Ni₃Cu₃Sn₂ (Pm, #6), +4.5% shear strain between [010] and [001] by PET-OMAD-S (machine-learned potential) -> elastic strain energy 4.573 meV per atom, shearing stress (τ) 2.407 GPa
rock salt RbCl (Fm3̄m, #225), +1.5% biaxial strain in the (001) plane by GGA-PBEsol -> elastic strain energy 1.696 meV per atom, average in-plane normal stress (+ tensile, − compressive) 0.577 GPa
Hg₄Se₃S (P4̄3m, #215), -1.2% biaxial strain in the (001) plane by GGA-PBEsol -> elastic strain energy 0.989 meV per atom, average in-plane normal stress (+ tensile, − compressive) -0.472 GPa
Cu₂ZnSnS₄ (I4̄, #82), +1.5% uniaxial strain along [001], other dimensions held by GGA-PBE -> elastic strain energy 1.272 meV per atom, axial stress under uniaxial loading (tensile positive) 1.307 GPa
SnGeSi₄O₁₂ (C2, #5), -1.6% biaxial strain in the (001) plane by SevenNet-l3i5 (machine-learned potential) -> elastic strain energy 1.531 meV per atom, average in-plane normal stress (+ tensile, − compressive) -1.108 GPa
β-Si3N4 (P63/m), +1.6% uniaxial strain along [0001] by MACE-MPA-0 (machine-learned potential) -> elastic strain energy 3.688 meV per atom, axial stress under uniaxial loading (tensile positive) 6.897 GPa
YLuO₃ (P3m1, #156), +0.8% uniaxial strain along [0001] by r²SCAN -> elastic strain energy 0.317 meV per atom, axial stress under uniaxial loading (tensile positive) 1.118 GPa
HfTiO₄ (C2/m, #12), -2.4% biaxial strain in the (001) plane by MACE-MPA-0 (machine-learned potential) -> elastic strain energy 11.47 meV per atom, average in-plane normal stress (+ tensile, − compressive) -5.878 GPa
Ca₇La (P6̄m2, #187), -2% biaxial strain in the (0001) plane by SevenNet-0 (machine-learned potential) -> elastic strain energy 3.575 meV per atom, average in-plane normal stress (+ tensile, − compressive) -0.704 GPa
Na2CaNI (P4/mmm), +3% uniaxial strain along [100] by PBE0+D4 (remark: doubtful: it includes the strain energy of another functional's geometry) -> elastic strain energy 7.266 meV per atom
ZrTiO4 (Cmmm), +1.6% biaxial strain in the (100) plane by PET-OMAD-S (machine-learned potential) -> elastic strain energy 8.922 meV per atom, average in-plane normal stress (+ tensile, − compressive) 7.556 GPa
ZrHfO₄ (P2₁/c, #14), -1.5% uniaxial strain along [001] by MACE-MPA-0+D3(BJ) (machine-learned potential) -> elastic strain energy 1.509 meV per atom, axial stress under uniaxial loading (tensile positive) -2.454 GPa